Simulation summary

Calculations on Zn3Hg2Se4Te in R3m, no. 160 with PET-MAD-S 1.6 (machine-learned potential) yield an elastic tensor component C44 of 18.63 GPa, a Poisson's ratio from the Hill-averaged bulk and shear moduli of 0.321, a longitudinal wave velocity of the polycrystalline aggregate of 3.476 km s⁻¹, a polycrystalline transverse sound velocity of 1.784 km s⁻¹ and a Debye temperature from elastic wave velocities of 199.7 K.